Computed values

CrV$_2$Ti in P4/mmm, #123 was studied in r²SCAN, where its density of states within about 0.2 eV of the Fermi energy equals 1.490 states/eV per atom and its average band velocity magnitude at E$_F$ equals 2.931 10⁵ m/s.

Te substituting for Al in AlN in F-43m (1 in 27) was studied in r2SCAN+rVV10, where its computed widest gap in the density of states around E$_F$ equals 1.821 eV and its computed energy of the lowest unoccupied state relative to the highest occupied state equals 0.000 eV. Measurements on undoped AlN (zincblende, F-43m) find a band gap of 5.34 eV.

Zn substituting for Ga in AuGa2 in I4/mmm (under -1% of biaxial strain in the (001) plane, 1 in 16) was studied in r2SCAN+D3(BJ), where its density of states within about 0.4 eV of the Fermi energy equals 0.290 states/eV per atom.

Within MS0, the (100) surface of W2Al5 in P4/mbm (18.2 Å film) is found to have a work function Φ of 4.53 eV.

Within PBEsol, the (0001) surface of TaAlSi in P3212 (9.0 Å film) is found to have a density of states within about 0.2 eV of the Fermi energy of 0.596 states/eV per atom.

The (100) face of Pt$_8$Ge in I4/mmm, #139 (film 12.4 angstroms in thickness) was studied in SCAN+rVV10, where its work function Φ equals 5.26 eV.

The (010) face of InHgCuTe$_3$ in Cm, #8 (film 8.9 angstroms in thickness) was studied in PET-OMat-S (machine-learned potential), where its surface formation energy equals 0.21 J m-2.

Within HSE06, a C dopant on a Ge site in copper germanium telluride (Cu$_2$GeTe$_3$) in Cm, #8 (on 1 of 5 sublattice sites) (remark: doubtful: it includes the strain energy of another functional's geometry) is found to have a substitution energy E$_{sub}$ of 3.90 eV.

The (110) face of potassium hexafluoronickelate(IV) (K$_2$NiF$_6$) in Fm-3m, #225 (film 5.7 angstroms in thickness) was studied in r2SCAN+rVV10, where its computed band-gap energy equals 2.58 eV.

Within MS-PBEl, the neutral Se self-interstitial in Zn$_3$Cd$_3$S$_4$Se$_2$ in P1, #1 (36-atom host supercell, chemical potentials taken from the elemental phases) (remark: doubtful: it includes the strain energy of another functional's geometry) is found to have a defect formation enthalpy ΔH$_f$ of 1.94 eV.

Within HSE06, the (010) face of Ga$_2$InP$_2$Sb in Imm2, #44 (film 8.2 angstroms in thickness) is found to have an ionization potential of 4.70 eV.

Nb$_3$Ta$_5$N$_8$ in Amm2, #38 was studied in HSE06, where its computed band-gap energy equals 0.00 eV.

Si substituting for As (site 3 of 6) in In2Al5As6Sb in R3m (16.7% Si) was studied in SCAN+rVV10 (remark: doubtful), where its cell spin magnetic moment equals 0.168 μ_B and its largest single-site spin moment (m$_{max}$) equals 0.036 μ_B.

Within PBEsol+DMFT, the (001) face of MnCu$_4$Te$_4$ in I-42m, #121 (film 5.9 angstroms in thickness) is found to have a largest screened d-shell local moment in the paramagnetic phase of 3.822 μ_B and a max. d-shell μ$_{inst}$ of 3.938 μ_B.

Within SG4, W2C in P-31m is found to have a density of states within about 0.4 eV of the Fermi energy of 0.551 states/eV per atom.

CdCu$_4$Yb in F-43m, #216 was studied in HSE12 (remark: doubtful), where its density of states within about 0.4 eV of the Fermi energy equals 0.393 states/eV per atom.